First-principles data

Calculations on ScMg3Cu8 [R3m, no. 160] with r²SCAN yield a reflectivity at 450 nm of 57 %, a reflectivity at 550 nm of 68 %, a reflectivity at 633 nm of 72 % and a reflectivity at 650 nm of 72 %.

With r2SCAN+U, we obtain for Ag3CrF6 [R-3c, no. 167] a local magnetic moment on Cr of 2.42 μ_B.

With r²SCAN, we obtain for BaAg2In10 [Fmmm] a Fermi-level density of states of 0.38 per eV per atom.

With r²SCAN, we obtain for ScHf [P-6m2, no. 187] a mean Bader charge on scandium atoms of 1.08 e and a mean Bader charge on hafnium atoms of -1.08 e.

Calculations on C10H13NO [P1] with r2SCAN+rVV10 shifted to the HSE06 gap yield a refractive index n for 589 nm light polarised at 25° to the c axis of 1.62, a n (λ = 589 nm, E at 8° to a) of 1.76 and a n (λ = 589 nm, E at 14° to b) of 1.78.

With r²SCAN, we obtain for Ba2Pt6SiSb [C2/m, no. 12] an unscreened free-carrier plasma energy ħω_p of 3.36 eV, a minimum unscreened plasma energy over polarizations of 2.60 eV, a lowest plasmon energy of 11.47 eV, a total solar absorptance of an opaque surface of 45 %, a daylight transmittance of a 10 nm film of 24 % and a width of the photon-energy range with hyperbolic dispersion of 0.00 eV.

With r2SCAN+rVV10 shifted to the HSE06 gap, we obtain for PdNbI6 [C2/m] a calculated excess of the optical onset over the energy gap of 0.05 eV, an optical absorption edge at 10 μm⁻¹ (direct transitions only) of 1.97 eV, a direct absorption coefficient at 589 nm of 15 per μm and a theoretical maximum power conversion efficiency of a 0.5 μm thick solar cell from direct absorption of 30.5 %.

Calculations on AuSn4As2 [P-1] with r2SCAN+rVV10 yield a density of states at the Fermi energy including spin-orbit interaction of 0.39 per eV per atom.

With r²SCAN, we obtain for La2Au4ZnBi [P-3m1, no. 164] a principal component of the electric field gradient at the lanthanum site of -0.28 ×10²¹ V/m², an asymmetry parameter η of the La EFG tensor of 0.00, an absolute value of the nuclear quadrupole coupling constant of lanthanum of 1.38 MHz, a highest La NQR frequency of 0.296 MHz, a principal component of the electric field gradient at the zinc site of 9.57 ×10²¹ V/m² and an asymmetry parameter η of the Zn EFG tensor of 0.00.

Calculations on Na4WO5 [P-1, no. 2] with r²SCAN yield an E_form of -2.17 eV per atom.

With r²SCAN, we obtain for LuSc2N3 [P-3m1, no. 164] an atomic volume of 12.0 A^3/atom.

With r²SCAN, we obtain for BaPdPt2In4 [R-3m, no. 166] an In 5s orbital occupancy per atom of 1.2, an E_F-referenced center of mass of the occupied In 5s partial DOS of -5.76 eV, an In 5p orbital occupancy per atom of 2.2 and an E_F-referenced center of mass of the occupied In 5p partial DOS of -3.32 eV.